First-principles data

We ran r2SCAN+rVV10 on one N2 molecule on free-standing monolayer h-BN with a four-atom hole (one N and its three neighbours) whose 6 rim atoms each carry one H (at the transition state for passing through) and found that its guest harmonic frequency ω (highest mode, sheet held rigid) is 2435 cm-1, its 2nd highest harmonic vibrational frequency of the guest (sheet fixed) is 277 cm-1, its harmonic frequency of the adsorbate's 3rd highest mode (substrate held fixed) is 243 cm-1, its 4th highest harmonic vibrational frequency of the guest with the sheet fixed is 201 cm-1 and its 5th highest harmonic vibrational frequency of the guest with the sheet fixed is 177 cm-1.

When one Si atom on free-standing pristine monolayer h-BN (at the transition state for passing through) is calculated with r2SCAN+rVV10 (remark: bonds of the sheet break open), the guest harmonic frequency ω (highest mode, sheet held rigid) is 645 cm-1, the 2nd highest harmonic vibrational frequency of the guest (sheet fixed) is 468 cm-1 and the harmonic frequency of the adsorbate's 3rd highest mode (substrate held fixed) is 192 cm-1.

We ran r2SCAN+rVV10 on one P atom on free-standing monolayer 1H-WSe2 with two Se vacancies, one in each face and as close as they can be (at the transition state for passing through) (remark: bonds of the sheet break open) and found that its guest harmonic frequency ω (highest mode, sheet held rigid) is 488 cm-1, its 2nd highest harmonic vibrational frequency of the guest (sheet fixed) is 451 cm-1 and its ν̃ of the 3rd highest guest mode (rigid sheet, harmonic, imaginary as negative) is -228 cm-1.

We ran r2SCAN+rVV10 on one Si atom on free-standing graphene with a single C vacancy whose 3 rim atoms are replaced by N (landing-site geometry) and found that its guest harmonic frequency ω (highest mode, sheet held rigid) is 434 cm-1, its 2nd highest harmonic vibrational frequency of the guest (sheet fixed) is 414 cm-1 and its harmonic frequency of the adsorbate's 3rd highest mode (substrate held fixed) is 410 cm-1.

When one Br atom on free-standing graphene with a divacancy whose 4 rim atoms each carry one H (landing-site geometry) is calculated with r2SCAN+rVV10, the guest harmonic frequency ω (highest mode, sheet held rigid) is 133 cm-1.

When one H2O molecule on free-standing graphene with a four-atom hole (one C and its three neighbours) (saddle-point configuration for penetration) is calculated with r2SCAN+rVV10, the guest harmonic frequency ω (highest mode, sheet held rigid) is 3935 cm-1, the 2nd highest harmonic vibrational frequency of the guest (sheet fixed) is 3811 cm-1, the harmonic frequency of the adsorbate's 3rd highest mode (substrate held fixed) is 1610 cm-1, the 4th highest harmonic vibrational frequency of the guest with the sheet fixed is 514 cm-1, the 5th highest harmonic vibrational frequency of the guest with the sheet fixed is 477 cm-1 and the 6th highest harmonic vibrational frequency of the guest with the sheet fixed is 431 cm-1.

We ran r2SCAN+rVV10 on one Se atom on free-standing monolayer h-BN, four-atom hole around one B (that B and its three neighbours removed) (landing-site geometry) and found that its guest harmonic frequency ω (highest mode, sheet held rigid) is 260 cm-1, its 2nd highest harmonic vibrational frequency of the guest (sheet fixed) is 250 cm-1 and its harmonic frequency of the adsorbate's 3rd highest mode (substrate held fixed) is 106 cm-1.

When one Br atom on free-standing monolayer h-BN with an O-substituted single B vacancy (its 3 rim atoms replaced by O) (landing-site geometry) is calculated with r2SCAN+rVV10 (remark: within the noise), the guest harmonic frequency ω (highest mode, sheet held rigid) is 94 cm-1, the 2nd highest harmonic vibrational frequency of the guest (sheet fixed) is 34 cm-1 and the harmonic frequency of the adsorbate's 3rd highest mode (substrate held fixed) is 30 cm-1.

We ran r2SCAN+rVV10 on one S atom on isolated single-layer h-BN with a tetravacancy (N + 3 nearest neighbours) whose 6 rim atoms are O-substituted (landing-site geometry) (remark: within the noise) and found that its guest harmonic frequency ω (highest mode, sheet held rigid) is 66 cm-1, its 2nd highest harmonic vibrational frequency of the guest (sheet fixed) is 52 cm-1 and its harmonic frequency of the adsorbate's 3rd highest mode (substrate held fixed) is 31 cm-1.

We ran r2SCAN+rVV10 on an isolated P atom on unsupported monolayer WS2 (1H phase) with one upper-surface S vacancy (saddle-point configuration for penetration) (remark: bonds of the sheet break open; new bonds form within the sheet; a lower path may be missing) and found that its guest harmonic frequency ω (highest mode, sheet held rigid) is 599 cm-1, its 2nd highest harmonic vibrational frequency of the guest (sheet fixed) is 336 cm-1 and its harmonic frequency of the adsorbate's 3rd highest mode (substrate held fixed) is 239 cm-1.